Calculated properties

| Crystal | Symmetry | Theory | Remark | ΔHf [eV/atom] | experiment |
|---|---|---|---|---|---|
| cubic quadruple perovskite Mn7CdO12 | - | PBE+U | - | -1.89 | - |
| tetragonal TiTaRu2 | P4/mmm | r2SCAN | doubtful: it includes the strain energy of another functional's geometry | -0.59 | - |
| GaAlSb2 | P3m1 | PBEsol | - | -0.11 | - |
| hexagonal Ti2SeS | P-6m2 | PET-MAD-S 1.6 (machine-learned potential) | - | -1.42 | - |
| orthorhombic Hf3MoN2 | Amm2 | MACE-MPA-0 (machine-learned potential) | - | -1.07 | - |
| HAsTe3 | R-3 | PET-OMat-S (machine-learned potential) | - | 0.25 | - |
| wurtzite gallium phosphide | P6_3mc | MS2 | - | -0.40 | GaP (cubic, F-43m): formation enthalpy = -102 kJ/mol |
| orthorhombic Hf2SiGeTe8 | Pmmm | PET-OMat-S (machine-learned potential) | - | -0.21 | - |